DFT results

Calculations on monoclinic MnFePt4Ni4 (space group P2/m, No. 10) with SevenNet-0 (machine-learned potential) (remark: not the ground state) yield a formation energy of 0.06 eV/atom.
With DFT-r2SCAN, we obtain for cubic TaFe2In (space group Fm-3m, No. 225) a formation energy of 0.16 eV/atom.
Calculations on trigonal K3RbTl4S4 (space group P3m1, No. 156) with DFT-r2SCAN yield a formation energy of -0.87 eV/atom.
Calculations on monoclinic Zn2Pb2SeS3 (space group Pm, No. 6) with r2SCAN+rVV10 yield a formation energy of -0.76 eV/atom.
With DFT-r2SCAN, we obtain for monoclinic In2AlGaO4 (space group C2, No. 5) a formation energy of -1.79 eV/atom.
Calculations on tetragonal titanium digermanide (space group I4/mmm, No. 139) with DFT-PBEsol yield a formation energy of -0.36 eV/atom.
With r2SCAN+rVV10, we obtain for Au2Cu2SnBi (space group I4mm) a formation energy of 0.00 eV/atom.
With PET-MAD-S 1.6 (machine-learned potential), we obtain for tetragonal silver tetraiodozincate (space group P-42m, No. 111) a formation energy of -0.61 eV/atom.
Calculations on cubic MgBe3Se4 (space group P-43m, No. 215) with DFT-HSE06 (remark: doubtful: it includes the strain energy of another functional's geometry) yield a formation energy of -0.98 eV/atom.
With DFT-r2SCAN, we obtain for orthorhombic Nb2PdSi2 (space group Immm, No. 71) a formation energy of -0.70 eV/atom.
With r2SCAN+D3(BJ)-ATM, we obtain for MgZn2Te3 (space group Imm2) a formation energy of -0.70 eV/atom.
Calculations on hexagonal WTiMo2S8 (space group P-6m2, No. 187) with r2SCAN+D3(BJ) yield a formation energy of -1.13 eV/atom.
With DFT-HSE06, we obtain for monoclinic Ga2Si2O7 (space group C2/m, No. 12) a formation energy of -2.46 eV/atom.
With DFT-HSE06, we obtain for monoclinic BiSbNb2O8 (space group Cm, No. 8) a formation energy of -2.10 eV/atom.
Calculations on TiRe3S6Te2 (space group P3m1) with HSE06+D3(BJ) (remark: doubtful) yield a formation energy of -0.53 eV/atom.
Calculations on Fe6Sn3SiGe2 (space group Immm) with DFT-PBEsol yield a formation energy of 0.08 eV/atom.